DFT results

zinc-blende ZnS, sulfur antisite on the zinc site, total magnetic moment 0 μB for q = +2 and 1 μB for q = +1 by DFT (r2SCAN) (remark: the spin is unsure; one charge would lose its carrier to a band; this method missed its lab check) -> transition level above valence band (+2/+1) -0.18 eV, transition level below conduction band (+2/+1) 2.89 eV
zircon (ZrSiO$_4$), substitutional iridium on the silicon site by hybrid DFT (HSE06) (remark: spin-orbit coupling matters here, and is left out; less sure for a partly filled d or f shell; a charge may not be stable; the host's gap may be too narrow) -> transition level above valence band (-1/-2) 4.83 eV, transition level below conduction band (-1/-2) 1.63 eV, transition level above valence band (-2/-3) 5.06 eV, transition level below conduction band (-2/-3) 1.40 eV
an extra Rh atom in amorphous GeSe2, mean over cells' lowest sites by r2SCAN+rVV10 on r2SCAN geometries (remark: not checked against measurements; a learned potential made the glass; the guest binds to a flaw of the glass in some cells; an electronic state is unsure) -> transition level above valence band (+1/0) 0.57 eV, transition level above valence band (0/-1) 0.73 eV
HfSiO$_4$ (I4$_1$/amd, #141), aluminum-vacancy pair (Al$_\text{Si}$–V$_\text{O}$), minimum-energy configuration at every charge state by DFT (r2SCAN) (remark: the pair may not be bound; not checked against measurements) -> transition level above valence band (0/-1) 3.36 eV, pressure coefficient of the transition level's height above the valence band (0/-1) -4 meV/GPa, pressure coefficient of the transition level's depth below the conduction band (0/-1) 29 meV/GPa
α-quartz SiO$_2$ (P3$_2$21, #154), carbon-carbon pair (C$_\text{Si}$–C$_\text{Si}$), minimum-energy configuration at every charge state by DD-r2SCAN (remark: depends on the cell's size; the pair may not be bound; not checked against measurements) -> transition level above valence band (+1/0) 4.39 eV, pressure coefficient of the transition level's height above the valence band (+1/0) -245 meV/GPa, pressure coefficient of the transition level's depth below the conduction band (+1/0) 374 meV/GPa
bromellite (BeO), substitutional strontium on the beryllium site by DD-RSH-CAM (remark: the carriers may be the host's own; the host's gap may be too wide) -> transition level above valence band (+1/0) 2.02 eV, transition level below conduction band (+1/0) 9.65 eV, transition level above valence band (0/-2) 10.37 eV, transition level below conduction band (0/-2) 1.29 eV
AlGa$_7$As$_8$ (F$\bar{4}$3m, #216), magnesium interstitial, chemically ordered alloy by r2SCAN with HSE06 band edges + a hydrogenic model with r2SCAN's band mass (remark: a lower state may be missing; spin-orbit coupling matters here, and is left out) -> transition level above valence band (+2/+1) 1.46 eV, transition level below conduction band (+2/+1) 0.03 eV, transition level above valence band (+1/0) 1.48 eV, transition level below conduction band (+1/0) 0.01 eV
4H-SiC (P6$_3$mc, #186), nitrogen-nitrogen pair (N$_\text{C}$–N$_\text{C}$), minimum-energy configuration at every charge state by hybrid DFT (HSE06) (remark: the pair may not be bound; its two charges lie on unlike sites or axes; one charge is only metastable; not checked against measurements) -> transition level above valence band (+1/0) 2.76 eV, pressure coefficient of the transition level's height above the valence band (+1/0) 24 meV/GPa, pressure coefficient of the transition level's depth below the conduction band (+1/0) -22 meV/GPa
Al_W+V_S defect complex in free-standing 2H-WS$_2$ single layer by dielectric-dependent range-separated hybrid r2SCAN (remark: a charge is only barely stable; such values missed their lab check) -> transition level above valence band (-1/-2) 2.78 eV, transition level below conduction band (-1/-2) 0.15 eV, transition level relative to the vacuum level (-1/-2) -3.65 eV
cubic BAs (F$\bar{4}$3m, #216), hydrogen interstitial, total magnetic moment 0 μB for q = +1 and 1 μB for q = 0 by HISS (remark: this method missed its lab check) -> transition level above valence band (+1/0) 0.81 eV, transition level below conduction band (+1/0) 1.34 eV
BiSbTe$_3$ (P2/m, #10), substitutional barium on the bismuth site, chemically ordered alloy by DD-RSH-CAM + a hydrogenic model with r2SCAN's band mass (remark: an unsure finite-size correction; spin-orbit coupling matters here, and is left out; this method missed its lab check) -> transition level above valence band (0/-1) 0.00 eV, transition level below conduction band (0/-1) 0.47 eV
Zn$_4$SeS$_3$ (P$\bar{4}$3m, #215), substitutional rhenium on the zinc site, chemically ordered alloy by r2SCAN with HSE06 band edges (remark: spin-orbit coupling matters here, and is left out; less sure for a partly filled d or f shell; the host's gap may be too narrow) -> transition level above valence band (+2/+1) 0.76 eV, transition level below conduction band (+2/+1) 2.28 eV, transition level above valence band (+1/0) 2.01 eV, transition level below conduction band (+1/0) 1.02 eV, transition level above valence band (0/-1) 2.83 eV, transition level below conduction band (0/-1) 0.20 eV